- amorphous InGaZnO4, reaction Zn-O + NH3 → Zn-NH2 + H-O of one molecule with one Zn-O bond, at one 1.95 Å bond picked for a low transition state and for a low product, with the attacked Zn bonded to 4 O, and the leaving O to 2 Zn, 1 Ga and 1 In at angles of 90°, 104° and 157° to the bond, before the molecule comes: r2SCAN+rVV10 (remark: a learned potential made the glass) partial charge of the attacked zinc from Bader analysis 1.30 e, net Bader charge on the departing O -1.30 e